Calculated properties

We ran r²SCAN with HSE06 band edges on Gd on In's site in InAl3P4 (P-43m) (an ordered alloy, in the growth that favours it most, with chemical potentials relative to the elements of -2.93 eV for Gd and 0 eV for In) (remark: the guest's 4f shell is frozen; not checked against measurements) and found that its formation energy in the 0 charge state with the Fermi level at the valence band maximum is 2.21 eV and its E_form (E_F at midgap) is 2.21 eV.
We ran r²SCAN with HSE06 band edges on Gd(Ga) in luzonite Ga3AlAs4 (atomically ordered alloy, growth limit most favourable to defect formation, gadolinium and gallium chemical potentials of -3.61 and -0.9 eV, respectively, measured from the elements) (remark: the defect may not keep this charge in a larger cell; the guest's 4f shell is frozen; not checked against measurements) and found that its formation energy in the +1 charge state with the Fermi level at the valence band maximum is 2.85 eV and its formation energy in the -1 charge state with the Fermi level at the valence band maximum is 4.67 eV.
We ran r²SCAN with HSE06 band edges + a hydrogenic model with r²SCAN's band mass on Be(Al) in Al8 As7 Sb1 (F-43m) (site 16e of an ordered alloy, neighbours 3×As and 1×Sb, ⟨d⟩ = 2.49 Å, most favourable growth regime, elemental-referenced chemical potentials of 0 eV (Be) and -0.53 eV (Al)) (remark: not checked against measurements) and found that its formation energy in the 0 charge state with the Fermi level at the valence band maximum is 1.11 eV.
We ran r²SCAN with HSE06 band edges on Co(Sr) in tausonite (SrTiO3) (under the most favourable growth conditions for the dopant, Δμ_Co = 0 eV and Δμ_Sr = -4.79 eV relative to the elemental phases) (remark: not checked against measurements) and found that its formation energy in the +2 charge state with the Fermi level at the valence band maximum is -0.97 eV, its formation energy in the 0 charge state with the Fermi level at the valence band maximum is 1.35 eV, its formation energy in the -1 charge state with the Fermi level at the valence band maximum is 4.25 eV and its E_form (E_F at midgap) is 1.35 eV.
When Be(Sb) in α-Sb2Te3 (under the most favourable growth conditions for the dopant, Δμ_Be = -0.92 eV and Δμ_Sb = -0.33 eV relative to the elemental phases) is calculated with r²SCAN+rVV10 with HSE06 band edges (remark: an unsure finite-size correction; not checked against measurements), the formation energy in the -1 charge state with the Fermi level at the valence band maximum is 0.76 eV and the E_form (E_F at midgap) is 0.55 eV.
When N on O's site in ZrSiO4 (I41/amd) (in the growth that favours it most, with chemical potentials relative to the elements of -1.03 eV for N and -3.85 eV for O) is calculated with r²SCAN with HSE06 band edges (remark: not checked against measurements), the formation energy in the +3 charge state with the Fermi level at the valence band maximum is -1.65 eV, the formation energy in the +2 charge state with the Fermi level at the valence band maximum is 0.31 eV, the formation energy in the +1 charge state with the Fermi level at the valence band maximum is 1.12 eV, the formation energy in the 0 charge state with the Fermi level at the valence band maximum is 2.50 eV, the formation energy in the -1 charge state with the Fermi level at the valence band maximum is 5.02 eV and the E_form (E_F at midgap) is 1.80 eV.
We ran r²SCAN+rVV10 with HSE06 band edges on Pt(i) in stibnite Sb2S3 (at the chemical-potential limit giving the lowest formation energy, Δμ(Pt) = -0.8 eV (elemental reference)) (remark: a lower state may be missing; not checked against measurements) and found that its formation energy in the +4 charge state with the Fermi level at the valence band maximum is -1.31 eV, its formation energy in the +3 charge state with the Fermi level at the valence band maximum is -0.51 eV, its formation energy in the +2 charge state with the Fermi level at the valence band maximum is 0.03 eV, its formation energy in the +1 charge state with the Fermi level at the valence band maximum is 0.81 eV, its formation energy in the 0 charge state with the Fermi level at the valence band maximum is 1.34 eV and its formation energy in the -1 charge state with the Fermi level at the valence band maximum is 2.92 eV.
When Gd(Ga) in zinc-blende GaSb (F-43m) (under the most favourable growth conditions for the dopant, Δμ_Gd = -2.83 eV and Δμ_Ga = -0.42 eV relative to the elemental phases) is calculated with r²SCAN+rVV10 with HSE06 band edges (remark: an unsure finite-size correction; the defect may not keep this charge in a larger cell; the guest's 4f shell is frozen; not checked against measurements), the formation energy in the +1 charge state with the Fermi level at the valence band maximum is 2.82 eV.
When vanadium substituting for Y in Al3 N4 Y1 (Cm) (atomically ordered alloy, growth limit most favourable to defect formation, vanadium and yttrium chemical potentials of -0.57 and -1.79 eV, respectively, measured from the elements) is calculated with r²SCAN with HSE06 band edges (remark: the host itself is unstable; the chemical potentials are unsure; not checked against measurements), the formation energy in the +2 charge state with the Fermi level at the valence band maximum is -5.18 eV, the formation energy in the +1 charge state with the Fermi level at the valence band maximum is -3.50 eV, the formation energy in the 0 charge state with the Fermi level at the valence band maximum is -0.82 eV, the formation energy in the -1 charge state with the Fermi level at the valence band maximum is 3.14 eV and the E_form (E_F at midgap) is -1.65 eV.
We ran r²SCAN with HSE06 band edges on Be(Zr) in Hf1 O4 Zr1 (P21) (atomically ordered alloy, growth limit most favourable to defect formation, beryllium and zirconium chemical potentials of -4.85 and -9.04 eV, respectively, measured from the elements) (remark: not checked against measurements) and found that its formation energy in the +3 charge state with the Fermi level at the valence band maximum is 1.58 eV, its formation energy in the +2 charge state with the Fermi level at the valence band maximum is 2.36 eV, its formation energy in the 0 charge state with the Fermi level at the valence band maximum is 4.69 eV, its formation energy in the -2 charge state with the Fermi level at the valence band maximum is 7.04 eV and its E_form (E_F at midgap) is 1.34 eV.
We ran r²SCAN+rVV10 with HSE06 band edges + a hydrogenic model with r²SCAN's band mass on Gd(Mo) in 3R-MoS2 (under the most favourable growth conditions for the dopant, Δμ_Gd = -6.14 eV and Δμ_Mo = -2.97 eV relative to the elemental phases) (remark: the guest's 4f shell is frozen; not checked against measurements) and found that its formation energy in the 0 charge state with the Fermi level at the valence band maximum is 4.44 eV.
When Nb(Al) in Al3 Ga1 P4 (P-43m) (atomically ordered alloy, growth limit most favourable to defect formation, niobium and aluminum chemical potentials of -2.11 and -1.4 eV, respectively, measured from the elements) is calculated with r²SCAN with HSE06 band edges (remark: not checked against measurements), the formation energy in the +2 charge state with the Fermi level at the valence band maximum is 1.37 eV, the formation energy in the +1 charge state with the Fermi level at the valence band maximum is 1.77 eV, the formation energy in the 0 charge state with the Fermi level at the valence band maximum is 2.79 eV, the formation energy in the -1 charge state with the Fermi level at the valence band maximum is 5.23 eV, the formation energy in the -2 charge state with the Fermi level at the valence band maximum is 8.15 eV and the E_form (E_F at midgap) is 2.79 eV.
We ran r²SCAN with HSE06 band edges on Rh on C's site in Si2CN4 (Aea2) (with chemical potentials relative to the elements of 0 eV for Rh and 0 eV for C) (remark: the host itself is unstable; the chemical potentials are unsure; not converged with the cell's size; the defect may not keep this charge in a larger cell; not checked against measurements) and found that its formation energy in the +2 charge state with the Fermi level at the valence band maximum is 4.28 eV.
When K on Zn's site in zinc-blende ZnSe (F-43m) (in the growth that favours it most, with chemical potentials relative to the elements of -2.18 eV for K and -1.56 eV for Zn) is calculated with r²SCAN with HSE06 band edges + a polaron self-interaction correction (remark: not converged with the cell's size; not checked against measurements), the formation energy in the 0 charge state with the Fermi level at the valence band maximum is 2.38 eV.
We ran r²SCAN+rVV10 with HSE06 band edges on Te(Se) in Ge4 S3 Se1 (P-1) (atomically ordered alloy, growth limit most favourable to defect formation, tellurium and selenium chemical potentials of -0.13 and -0.48 eV, respectively, measured from the elements) (remark: not checked against measurements) and found that its formation energy in the 0 charge state with the Fermi level at the valence band maximum is 0.31 eV and its E_form (E_F at midgap) is 0.31 eV.
When Ir(Te) in paratellurite (TeO2) (under the most favourable growth conditions for the dopant, Δμ_Ir = -0.66 eV and Δμ_Te = -0.97 eV relative to the elemental phases) is calculated with r²SCAN with HSE06 band edges (remark: an unsure finite-size correction; not checked against measurements), the formation energy in the -5 charge state with the Fermi level at the valence band maximum is 17.46 eV.
When B(Se) in rhombohedral Bi2Se3 (R-3m) (Wyckoff 3a site with 6 Bi neighbours, mean distance 3.07 Å, chemical potentials set to the elemental phases) is calculated with HSE06 (remark: not checked against measurements), the formation energy in the +3 charge state with the Fermi level at the valence band maximum is 1.48 eV and the formation energy in the -3 charge state with the Fermi level at the valence band maximum is 6.33 eV.
We ran r²SCAN with HSE06 band edges on In on Al's site in Ga7AlAs8 (F-43m) (an ordered alloy, in the growth that favours it most, with chemical potentials relative to the elements of 0 eV for In and -0.47 eV for Al) (remark: not checked against measurements) and found that its formation energy in the 0 charge state with the Fermi level at the valence band maximum is 0.17 eV and its E_form (E_F at midgap) is 0.17 eV.
We ran HSE06 on Mo(i) in rhombohedral BaTiO3 (R3m) (Δμ_i = 0 for all elements, relative to the elemental phases) (remark: a lower state may be missing; a hybrid suits this metal reservoir poorly; not checked against measurements) and found that its formation energy in the +2 charge state with the Fermi level at the valence band maximum is 0.21 eV, its formation energy in the +1 charge state with the Fermi level at the valence band maximum is 3.37 eV and its formation energy in the -1 charge state with the Fermi level at the valence band maximum is 10.77 eV.
We ran r²SCAN+rVV10 with HSE06 band edges on Co(Mo) in 2H-MoSe2 (under the most favourable growth conditions for the dopant, Δμ_Co = -0.26 eV and Δμ_Mo = -1.39 eV relative to the elemental phases) (remark: the defect may not keep this charge in a larger cell; not checked against measurements) and found that its formation energy in the +2 charge state with the Fermi level at the valence band maximum is 2.45 eV and its formation energy in the -3 charge state with the Fermi level at the valence band maximum is 5.92 eV.
When B(i) in S3 Se1 Zn4 (P-43m) (atomically ordered alloy, growth limit most favourable to defect formation, boron chemical potential of -0.04 eV measured from the element) is calculated with r²SCAN with HSE06 band edges (remark: a lower state may be missing; not checked against measurements), the formation energy in the +2 charge state with the Fermi level at the valence band maximum is 1.76 eV, the formation energy in the +1 charge state with the Fermi level at the valence band maximum is 2.35 eV, the formation energy in the 0 charge state with the Fermi level at the valence band maximum is 4.14 eV, the formation energy in the -1 charge state with the Fermi level at the valence band maximum is 6.74 eV, the formation energy in the -2 charge state with the Fermi level at the valence band maximum is 10.67 eV and the E_form (E_F at midgap) is 3.86 eV.
When Pb(Y) in trigonal YOF (under the most favourable growth conditions for the dopant, Δμ_Pb = -1.39 eV and Δμ_Y = -8.27 eV relative to the elemental phases) is calculated with r²SCAN with HSE06 band edges (remark: not checked against measurements), the formation energy in the +1 charge state with the Fermi level at the valence band maximum is -0.96 eV, the formation energy in the -1 charge state with the Fermi level at the valence band maximum is 3.70 eV and the E_form (E_F at midgap) is 0.38 eV.
When Pd(i) in CuAu-ordered GaAlAs2 (atomically ordered alloy, growth limit most favourable to defect formation, palladium chemical potential of -0.75 eV measured from the element) is calculated with r²SCAN with HSE06 band edges (remark: a lower state may be missing; the defect may not keep this charge in a larger cell; an unsure finite-size correction; not checked against measurements), the formation energy in the +3 charge state with the Fermi level at the valence band maximum is 2.52 eV.
When Rh on Al's site in YAG (Y3Al5O12) (Ia-3d) (on the 16a site with 6 O neighbours at a mean 1.92 Å, with the pure elements as reservoirs) is calculated with HSE06 (remark: a hybrid suits this metal reservoir poorly; not checked against measurements), the formation energy in the -2 charge state with the Fermi level at the valence band maximum is 16.21 eV.
When Pd(i) in ordered inverse spinel Zn2SnO4 (P4122) (Δμ_i = 0 for all elements, relative to the elemental phases) is calculated with HSE06 (remark: a lower state may be missing; a hybrid suits this metal reservoir poorly; not checked against measurements), the formation energy in the 0 charge state with the Fermi level at the valence band maximum is 3.87 eV.
We ran r²SCAN+rVV10 with HSE06 band edges + a polaron self-interaction correction on Ag on Al's site in Al4Sb3As (P-43m) (an ordered alloy, in the growth that favours it most, with chemical potentials relative to the elements of 0 eV for Ag and -0.48 eV for Al) (remark: not checked against measurements) and found that its formation energy in the -1 charge state with the Fermi level at the valence band maximum is 2.25 eV and its E_form (E_F at midgap) is 1.53 eV.
When Cu(i) in Al2 As1 Sb1 (P-4m2) (atomically ordered alloy, growth limit most favourable to defect formation, copper chemical potential of -0.11 eV measured from the element) is calculated with r²SCAN+rVV10 with HSE06 band edges (remark: a lower state may be missing; not checked against measurements), the formation energy in the +1 charge state with the Fermi level at the valence band maximum is 0.62 eV, the formation energy in the -1 charge state with the Fermi level at the valence band maximum is 3.37 eV and the E_form (E_F at midgap) is 1.29 eV.
When Au(Ge) in cristobalite-like GeSe2 (I-42d) (under the most favourable growth conditions for the dopant, Δμ_Au = -0.18 eV and Δμ_Ge = -0.9 eV relative to the elemental phases) is calculated with r²SCAN+rVV10 with HSE06 band edges (remark: not checked against measurements), the formation energy in the +3 charge state with the Fermi level at the valence band maximum is 1.83 eV, the formation energy in the +2 charge state with the Fermi level at the valence band maximum is 1.46 eV, the formation energy in the +1 charge state with the Fermi level at the valence band maximum is 1.51 eV, the formation energy in the 0 charge state with the Fermi level at the valence band maximum is 1.88 eV, the formation energy in the -1 charge state with the Fermi level at the valence band maximum is 2.58 eV and the formation energy in the -2 charge state with the Fermi level at the valence band maximum is 4.31 eV.
We ran r²SCAN+rVV10 with HSE06 band edges + a polaron self-interaction correction on K on Al's site in AlSb (F-43m) (in the growth that favours it most, with chemical potentials relative to the elements of -1.21 eV for K and -0.43 eV for Al) (remark: not converged with the cell's size; not checked against measurements) and found that its formation energy in the -1 charge state with the Fermi level at the valence band maximum is 3.96 eV and its E_form (E_F at midgap) is 3.08 eV.
When Mn on Ti's site in tetragonal PbTiO3 (P4mm) (in the growth that favours it most, with chemical potentials relative to the elements of -2.02 eV for Mn and -5.74 eV for Ti) is calculated with r²SCAN with HSE06 band edges (remark: not converged with the cell's size; not checked against measurements), the formation energy in the +1 charge state with the Fermi level at the valence band maximum is 0.76 eV.
When Zr(Al) in Al1 Ga3 P4 (P-43m) (atomically ordered alloy, growth limit most favourable to defect formation, zirconium and aluminum chemical potentials of -2.99 and -1.35 eV, respectively, measured from the elements) is calculated with r²SCAN with HSE06 band edges (remark: not checked against measurements), the formation energy in the +1 charge state with the Fermi level at the valence band maximum is 1.50 eV, the formation energy in the 0 charge state with the Fermi level at the valence band maximum is 2.96 eV, the formation energy in the -1 charge state with the Fermi level at the valence band maximum is 5.00 eV, the formation energy in the -3 charge state with the Fermi level at the valence band maximum is 10.52 eV and the E_form (E_F at midgap) is 2.64 eV.
When Ti(i) in bixbyite Sc2O3 (Δμ_i = 0 for all elements, relative to the elemental phases) is calculated with HSE06 (remark: a lower state may be missing; a hybrid suits this metal reservoir poorly; not checked against measurements), the formation energy in the 0 charge state with the Fermi level at the valence band maximum is 3.98 eV and the formation energy in the -1 charge state with the Fermi level at the valence band maximum is 9.44 eV.